Computed values

r2SCAN with half a core hole predicts that an O atom (neighbours Ga at 1.86 Å (which has 4 O), Ga at 1.98 Å (4 O), Zn at 2.06 Å (4 O), Zn at 2.08 Å (4 O); 3.01 Å from the defect) at an O vacancy (charge 0; the missing O was bonded to 2 Ga and 1 Zn; nearest metals Ga at 1.3 Å, Ga at 1.7 Å, Zn at 2.3 Å, Ga at 3.1 Å and Zn at 3.1 Å) in non-crystalline In–Ga–Zn oxide with [In]:[Ga]:[Zn] = 1:3:6 (remark: such values missed their lab check; a learned potential made the glass) has an oxygen K-edge absorption threshold shift ΔE relative to the same atom in the absence of the defect of -0.03 eV and a shift in the center of gravity of the O K-edge absorption relative to the same atom without the defect of -0.07 eV.
r2SCAN with half a core hole gives an O atom (neighbours Zn at 2.01 Å (which has 4 O), Zn at 2.02 Å (4 O), Zn at 2.05 Å (4 O), Zn at 2.07 Å (4 O); 1.93 Å from the defect) at an O vacancy (charge +2; the missing O was bonded to 4 Zn; nearest metals Zn at 2.0 Å, Zn at 2.1 Å, Zn at 2.2 Å, Zn at 2.8 Å and Zn at 3.3 Å) in amorphous In-Ga-Zn oxide (In:Ga:Zn = 1:1:4) (remark: such values missed their lab check; a learned potential made the glass) an oxygen K-edge absorption threshold shift ΔE relative to the same atom in the absence of the defect of -0.24 eV and a shift in the center of gravity of the O K-edge absorption relative to the same atom without the defect of 0.02 eV.
LAK with a full core hole on r2SCAN geometries predicts that an O atom (neighbours Zn at 1.96 Å (which has 4 O), Zn at 1.98 Å (4 O), In at 2.19 Å (6 O), In at 2.22 Å (4 O); 2.51 Å from the defect) at an O vacancy (charge 0; the missing O was bonded to 2 In and 1 Zn; nearest metals In at 1.6 Å, In at 1.7 Å, Zn at 2.2 Å, Ga at 3.2 Å and Zn at 3.3 Å) in amorphous InGaZnO4 of low density (5.24 g/cm³) (remark: such values missed their lab check; a learned potential made the glass) has an oxygen K-edge absorption threshold shift ΔE relative to the same atom in the absence of the defect of -0.19 eV and a shift in the center of gravity of the O K-edge absorption relative to the same atom without the defect of -0.13 eV.
r2SCAN with a full core hole predicts that an O atom (neighbours In at 2.05 Å (which has 5 O), In at 2.15 Å (5 O), In at 2.31 Å (6 O), In at 2.54 Å (6 O); 2.59 Å from the defect) at an O vacancy (charge +2; the missing O was bonded to 3 In and 1 Zn; nearest metals In at 2.4 Å, In at 2.5 Å, Zn at 2.7 Å, In at 2.9 Å and Zn at 3.1 Å) in amorphous In-Ga-Zn oxide (In:Ga:Zn = 5:1:6) (remark: such values missed their lab check; a learned potential made the glass) has an oxygen K-edge absorption threshold shift ΔE relative to the same atom in the absence of the defect of -1.15 eV and a shift in the center of gravity of the O K-edge absorption relative to the same atom without the defect of -0.15 eV.
r2SCAN with half a core hole gives an O atom (of a hydroxyl; neighbours Zn at 2.00 Å (which has 4 O), In at 2.18 Å (6 O); H at 0.976 Å; 0.98 Å from the defect) at interstitial H (charge +1; as a hydroxyl; nearest metals Zn at 2.4 Å, Zn at 2.4 Å, In at 2.7 Å, In at 3.4 Å and Ga at 3.5 Å) in non-crystalline In–Ga–Zn oxide with [In]:[Ga]:[Zn] = 2:2:1 (remark: such values missed their lab check; a learned potential made the glass) an oxygen K-edge absorption threshold shift ΔE relative to the same atom in the absence of the defect of 2.05 eV and a shift in the center of gravity of the O K-edge absorption relative to the same atom without the defect of 1.15 eV.
r2SCAN with half a core hole gives an O atom (neighbours Zn at 1.99 Å (which has 4 O), In at 2.14 Å (5 O), In at 2.30 Å (5 O), In at 2.39 Å (4 O); 2.97 Å from the defect) at an O vacancy (charge 0; the missing O was bonded to 3 In and 1 Zn; nearest metals Zn at 1.5 Å, In at 2.0 Å, In at 2.4 Å, In at 2.7 Å and In at 3.4 Å) in non-crystalline In–Ga–Zn oxide with [In]:[Ga]:[Zn] = 3:1:2 (remark: such values missed their lab check; a learned potential made the glass; includes a lasting rearrangement of the glass) an oxygen K-edge absorption threshold shift ΔE relative to the same atom in the absence of the defect of -0.27 eV and a shift in the center of gravity of the O K-edge absorption relative to the same atom without the defect of -0.35 eV.
r2SCAN with a full core hole gives an O atom (of a hydroxyl; neighbours Ga at 1.94 Å (which has 4 O), Zn at 2.05 Å (4 O), Zn at 2.21 Å (5 O); H at 0.998 Å; 1.0 Å from the defect) at interstitial H (charge +1; as a hydroxyl; nearest metals Ga at 2.4 Å, Zn at 2.5 Å, Zn at 2.6 Å, Zn at 2.8 Å and Ga at 2.9 Å) in non-crystalline In–Ga–Zn oxide with [In]:[Ga]:[Zn] = 1:1:2 (remark: such values missed their lab check; a learned potential made the glass) an oxygen K-edge absorption threshold shift ΔE relative to the same atom in the absence of the defect of 2.09 eV and a shift in the center of gravity of the O K-edge absorption relative to the same atom without the defect of 1.01 eV.
LAK with a full core hole on r2SCAN geometries gives an O atom (neighbours Zn at 1.87 Å (which has 4 O), In at 2.16 Å (6 O), In at 2.25 Å (5 O), In at 2.26 Å (5 O); 2.75 Å from the defect) at an O vacancy (charge +2; the missing O was bonded to 3 In and 1 Zn; nearest metals In at 2.2 Å, In at 2.2 Å, In at 2.4 Å, Zn at 2.9 Å and In at 3.6 Å) in amorphous In-Ga-Zn oxide (In:Ga:Zn = 2:1:1) (remark: such values missed their lab check; a learned potential made the glass; includes a lasting rearrangement of the glass) an oxygen K-edge absorption threshold shift ΔE relative to the same atom in the absence of the defect of 0.11 eV and a shift in the center of gravity of the O K-edge absorption relative to the same atom without the defect of 0.25 eV.